DFT results

| compound | symmetry | case | functional | volume [Å³ per atom] |
|---|---|---|---|---|
| Gd5Y3O12 | I212121 | - | r2SCAN+rVV10 | 15.3 |
| CeCu4Al | #65 | - | DFT-r2SCAN | 15.8 |
| Bi7CuV8O32 | #1 | without spin polarization | DFT-r2SCAN | 13.3 |
| LaAuS2 | #57 | - | DFT-r2SCAN | 23.1 |
| pyrite-type CuTe2 | - | - | DFT-r2SCAN | 24.4 |
| YRu3Si2 | P6/mmm | - | DFT-r2SCAN | 16.0 |
| Y2Ni2In | Cmmm | - | DFT-r2SCAN | 20.3 |
| Lu3Ir3Ga8 | #71 | - | DFT-r2SCAN | 17.4 |